Calculated properties

Compound; Symmetry; Case; Theory; Remark; Result
the reactant complex of the gas-phase reaction CoCp(CO) + Si(NH2)(OSiH3)3 → CoH(NHSi(OSiH3)3)Cp(CO); -; "triplet; second reactant: a molecular model of an amino group on oxide; surface modeled: silicon oxynitride"; r²SCAN-D4//ωB97X-D3(BJ); not checked against measurements; ΔH_298 with respect to the isolated reactants -54.8 kJ/mol
bare Ru(0001) slab; -; "reaction Ta(NMe2)5 → C10H29N5Ta* + H* (by C-H scission; Ta(NMe2)5 = pentakis(dimethylamido)tantalum) at a full inhibitor layer of butanethiol (bound by BuSH → C4H9S* + ½ H2; 5.7 per nm²), less one molecule per cell,, 10 Pa gas pressure, 1.57 nm² cell"; transition-state theory on optB88-vdW//r²SCAN+rVV10; "not checked against measurements; from a constrained structure, not a true saddle; the final products' energy is unknown; with estimated vibrations"; "log10 of the net rate per site in s⁻¹ at 150 °C, ignoring competing reactions -49.0; log10 of the net rate per site in s⁻¹ at 250 °C, ignoring competing reactions -40.9; log10 of the net rate per site in s⁻¹ at 350 °C, ignoring competing reactions -35.3"
AlMe2Cl adsorbed on Ge(100)-(2×1), with one OH and one H on each dimer, and every OH on the same side of the row; -; not dissociated, surface concentration 0.78E14 cm-2; rev-vdW-DF2//r²SCAN+rVV10; not checked against measurements; binding energy relative to ½ (Me2AlCl)2 in the gas phase (negative = more stable than the free molecule) -1.12 eV
aqueous etch step in which HF2⁻ breaks the Si-N bond of Si(OH)2-NH in silicon nitride modeled as the ring cluster Si(OH)2NH(SiH2NH)3; -; explicit solvation by 3 further H2O, 1 mol dm⁻³ etchant, by an associative mechanism; ωB97M-V/SMD//B3LYP-D4; "this method missed its lab check; ωB97M-V's Si-N barriers are far below those from measured etch rates"; "Gibbs free energy barrier at 25 °C (largest rise from the reactants or any preceding minimum) 54.3 kJ/mol; log10 of the Eyring rate constant per bond (s⁻¹) at 25 °C and 1 M etchant 3.3; log10 k_Eyring (second order, per bond, k in L mol⁻¹ s⁻¹, dilute limit, 25 °C) 3.3"
amorphous In-Zn oxide (In:Zn = 1:2); -; "Zn atom (bonded to 4 O; 3.92 Å from the defect) at interstitial H (charge -1; as H on metal; nearest metals Zn at 1.6 Å, Zn at 1.8 Å, Zn at 2.3 Å, Zn at 3.1 Å and In at 3.3 Å)"; r2SCAN meta-GGA; "not checked against measurements; a learned potential made the glass; usually not the lowest form at this charge; includes a lasting rearrangement of the glass; without the cell's charged background, about 0.2 eV higher per unit of positive charge; with the core hole its sign may differ"; "initial-state Zn 1s binding energy relative to the average for zinc in the defect-free film -0.14 eV; initial-state contribution to the Zn 1s binding energy shift, referenced to the same atom with no defect present -0.09 eV"
borosilicate glass with four B for every 15 Si, containing one interstitial Zn atom; -; defect charge 0, ensemble average over cells; DD-PBE0 on r²SCAN geometries; "not checked against measurements; the glass is a bond-switching model"; ΔE‡ for 10 Å migration from the lowest-energy site 1.25 eV
Al3Sc(111) slab, Al/Sc-terminated, with adsorbed atomic I; -; -; detailed balance with unit sticking on r²SCAN+rVV10//rev-vdW-DF2; the same calculation in rev-vdW-DF2 missed its lab check on binding energies; "log10 of the rate constant for desorption in s⁻¹ at 200 °C -18.7; log10 of the rate constant for desorption in s⁻¹ at 300 °C -13.0; log10 of the rate constant for desorption in s⁻¹ at 400 °C -9.1"
surface reaction TiI4(ads) + H(ads) → TiI3(ads) + HI(ads) on Si-terminated TiSi(210) (lattice parameters b < c < a); -; -; optB88-vdW//rev-vdW-DF2; this method puts whole depositions too far uphill; ΔEr (each adsorbed species calculated separately) 0.95 eV
monoclinic hafnia; No. 14; pair made of a carbon dopant on an oxygen site and a tungsten dopant on a hafnium site, q = -2, 4-coordinate O site, point group C1; r2SCAN meta-GGA; -; "length of the defect's C-W bond 2.020 Å; net μ_spin 2 Bohr magnetons"
orthorhombic GeAsSe; No. 52; magnesium interstitial; r²SCAN+rVV10; this charge state isn't settled; "shortest Mg–Se separation, defect charge +2 2.57 Å; shortest Mg–Se separation, defect charge 0 2.57 Å; shortest Mg–Se separation, defect charge -2 2.58 Å"
[Cu(S2O3)(H2O)3]⁻(aq); -; "roughly seesaw, singlet, ligand bound by 1 S; ligand, in any protonation state: thiosulfate"; B3LYP-D4/C-PCM with no outer waters; -; highest harmonic vibrational frequency 3827 cm^-1
(101) face of alpha-cristobalite SiO2 carrying 4.9 hydroxyls per square nanometre as single silanols; -; "C atom (in C10H24MoN3; bonded to N and 3 C; one of 2 alike) of the adsorbed product of the step O-H* + Mo(NtBu)2(NMe2)2 → O-Mo(NtBu)2(NMe2)* + HNMe2, 0.61 nm⁻² coverage"; r²SCAN ΔSCF on r²SCAN+rVV10 geometries; "not checked against measurements; the product may have lower forms"; "core-level C 1s binding-energy shift (relative to C bonded to N and 3 C in gaseous Mo(NtBu)2(NMe2)2) 0.24 eV; initial-state part of the C 1s shift (relative to C bonded to N and 3 C in gaseous Mo(NtBu)2(NMe2)2) 0.71 eV; final-state (screening) part of the C 1s shift (relative to C bonded to N and 3 C in gaseous Mo(NtBu)2(NMe2)2) -0.47 eV"
elementary step HCOOH* + Br* → HCOO* + HBr* on Mo(321); -; -; harmonic transition-state theory on optB88-vdW//rev-vdW-DF2; the same calculation in rev-vdW-DF2 missed its lab check on barriers; "log10 k_fwd (s⁻¹ per site, unit coverages) at 200 °C -0.2; log10 k_fwd (s⁻¹ per site, unit coverages) at 300 °C 2.3; log10 k_fwd (s⁻¹ per site, unit coverages) at 400 °C 4.1; common logarithm of the rate constant of the back reaction in s⁻¹ per site, at 300 °C and unit coverages 11.9"
gallium nitride; -; pair made of an iron dopant on a gallium site and the hydrogen interstitial, charge +1, C3v symmetry, local vibrational mode: the 3rd highest of 3, mostly of atoms other than the defect's H, in a phonon gap; HSE06 at r²SCAN's lattice; its lab check passed, but had no case like this; mode frequency (harmonic) 474 cm^-1
SiH2N(C(CH3)(NCH(CH3)2))(CH(CH3)2) adsorbed on Co/Si-terminated CoSi2(110); -; -; r²SCAN+rVV10//rev-vdW-DF2; the same calculation in rev-vdW-DF2 missed its lab check; formation energy w.r.t. CH4(g) + NH3(g) + SiH4(g) + H2(g) 5.09 eV
the gas-phase abstraction SiH4 + Br → SiH3 + HBr; -; -; collision-limit rate theory on CCSD(T)//ωB97X-D3(BJ); "this method's rates of abstraction were about tenfold off measurements; no saddle was found, and the real rate may be far lower"; "log10 of the upper-bound bimolecular rate constant in cm³/(molecule·s) at 100 °C (high-pressure limit) -10.1; log10 of the upper-bound bimolecular rate constant in cm³/(molecule·s) at 200 °C (high-pressure limit) -9.6; log10 of the upper-bound bimolecular rate constant in cm³/(molecule·s) at 300 °C (high-pressure limit) -9.4; log10 of the upper-bound bimolecular rate constant in cm³/(molecule·s) at 400 °C (high-pressure limit) -9.3"